Calculated properties

r2SCAN predicts that a neutral O vacancy in KErW2O8 (space group C2/c) (site 8f at 0.02 0.39 0.97, O-rich) has a defect formation energy of 5.57 eV.

r2SCAN gives a neutral sulfur-site vacancy in Ag2TeS3 (space group Cc) (4a position, fractional coordinates 0.26, 0.46, 0.68, sulfur-rich environment) a defect formation energy of 0.77 eV.

r2SCAN gives a neutral zirconium-site vacancy in Zr-Ga compound Zr2Ga3 (space group Fdd2) (Zr-rich regime) a defect formation energy of 3.36 eV.

r2SCAN gives a neutral oxygen-site vacancy in Li4GeO4 (space group Cmcm) (Wyckoff position 8g (0.2, 0.54, 0.25), O-rich limit) a defect formation energy of 4.74 eV.

r2SCAN predicts that a neutral phosphorus-site vacancy in TiCu2P (titanium copper phosphide) (space group I4_1/amd) (P-rich regime) has a defect formation energy of 3.38 eV.

r2SCAN+U gives a neutral chromium-site vacancy in CrF3 (chromium fluoride) (space group R-3c) (Cr-rich regime) a defect formation energy of 11.20 eV.

r2SCAN predicts that a neutral oxygen-site vacancy in PX-phase PbTiO3 (Wyckoff position 8h (0.21, 0.33, 0), in the O-rich limit) has a defect formation energy of 4.65 eV.

r2SCAN gives a neutral silicon-site vacancy in ZrCo2Si2 (zirconium cobalt silicide) (space group I4/mmm) (Si-rich regime) a defect formation energy of 3.82 eV.

r2SCAN+rVV10 gives a neutral carbon-site vacancy in C6H8CdCl2N2 (space group P2_1/m) (4f site (0.21, 0.16, 0.52), under C-rich conditions) a defect formation energy of 0.74 eV.

r2SCAN predicts that a neutral tantalum-site vacancy in A15 Ta3Sb (Ta-rich regime) has a defect formation energy of 2.52 eV.

r2SCAN+U predicts that a neutral calcium-site vacancy in Ca2Fe3O8 (calcium iron oxide) (space group P-1) (Ca-rich regime) has a defect formation energy of 9.49 eV.

r2SCAN predicts that a neutral Ca vacancy in 3R-CaSi2 (space group R-3m) (Ca-rich) has a defect formation energy of 2.50 eV.

r2SCAN predicts that a neutral Zn vacancy in PrZn11 (space group I41/amd) (site 8d at 0 0 0.5, Zn-rich) has a defect formation energy of 0.55 eV.

r2SCAN gives a neutral aluminum-site vacancy in Mo-Al compound Mo5Al22 (space group Fdd2) (16b site (0.02, 0.24, 0.58), under Al-rich conditions) a defect formation energy of 1.60 eV.

r2SCAN gives a neutral lanthanum-site vacancy in La-Au compound LaAu2 (space group P6/mmm) (La-rich regime) a defect formation energy of 3.56 eV.

r2SCAN gives a neutral tantalum-site vacancy in rynersonite (CaTa2O6) (Ta-rich regime) a defect formation energy of 15.58 eV.

r2SCAN gives a neutral Si vacancy in orthorhombic Sr2Si (space group Pnma) (Si-rich) a defect formation energy of 2.33 eV.

r2SCAN predicts that a neutral tin-site vacancy in kagome FeSn (space group P6/mmm) (Wyckoff position 2d (1/3, 2/3, 0.5), Sn-rich conditions) (remark: ends as Fe on Sn's site beside a vacancy of Fe) has a defect formation energy of 1.53 eV.

r2SCAN gives a neutral oxygen-site vacancy in zinc blende CdO (O-rich regime) a defect formation energy of 2.39 eV.

r2SCAN+rVV10 gives a neutral arsenic-site vacancy in Al4SbAs3 (space group P-43m) (As-rich regime) a defect formation energy of 4.06 eV.

r2SCAN gives a neutral vanadium-site vacancy in Y-V-Al compound YV2Al20 (space group Fd-3m) (V-rich regime) a defect formation energy of 1.96 eV.

r2SCAN gives a neutral phosphorus-site vacancy in allabogdanite (Fe2P) (P-rich regime) a defect formation energy of 2.33 eV.

r2SCAN gives a neutral tungsten-site vacancy in Gd2WO6 (gadolinium tungsten oxide) (space group P2_12_12_1) (W-rich regime) a defect formation energy of 14.75 eV.

r2SCAN gives a neutral niobium-site vacancy in Ba3Ga3NbSi2O14 (space group P321) (Nb-rich regime) a defect formation energy of 15.09 eV.